DFT results

[HSE] InGaZnO4 (P2/m), F on O's site next to interstitial F, with its cations ordered, on the O site with 2 Ga + 2 Zn neighbours at a mean 1.99 Å, net spin 2 μB at charge +2 and 1 μB at charge +1, in a metastable form at charge +1 (remark: from an extrapolated curve; such values missed their lab check): Franck–Condon relaxation energy in charge state +2 after a vertical transition from charge state +1 = 1.09 eV, Huang-Rhys parameter for charge state +2, from the relaxed geometry of charge state +1 = 35
[DD-r²SCAN] HZO (HfZrO4) (Pc), carbon-on-oxygen substitution, on the O site with 2 Hf + 2 Zr neighbours at a mean 2.19 Å, net spin 0 μB at charge +2 and 1 μB at charge +1, in a metastable form at charge +2 (remark: one charge is never the lowest (negative U); such values missed their lab check): Franck–Condon relaxation energy in charge state +2 after a vertical transition from charge state +1 = 1.39 eV, Huang-Rhys parameter for charge state +2, from the relaxed geometry of charge state +1 = 39, accepting-mode phonon energy ħΩ for charge state +2, along the +2/+1 configuration coordinate = 31 meV, Franck–Condon relaxation energy in charge state +1 after a vertical transition from charge state +2 = 1.42 eV, Huang-Rhys parameter for charge state +1, from the relaxed geometry of charge state +2 = 39, accepting-mode phonon energy ħΩ for charge state +1, along the +2/+1 configuration coordinate = 32 meV